[r2SCAN+rVV10 shifted to the HSE06 gap] RbKMoS4 [P21/m]: static index of refraction (electronic only) = 2.33, high-frequency relative permittivity = 5.43, real refractive index (589 nm) = 2.65, long-wavelength birefringence = 0.079, optical birefringence at 589 nm = 0.180, direct optical absorption onset E_onset at 1 μm⁻¹ = 2.43 eV
[r2SCAN+U+rVV10] CdFeCl4 [I-4, #82]: energy separation to the next valence band of the same spin = 0.94 eV
[r²SCAN] Ni4RhPt4 [I4/mmm, #139]: nearest-neighbour bond length d(Rh–Pt) = 2.60 Å, nearest-neighbour bond length d(Ni–Pt) = 2.61 Å
[r²SCAN] SrZnB2O5 [C2]: volume = 11.8 Å³/atom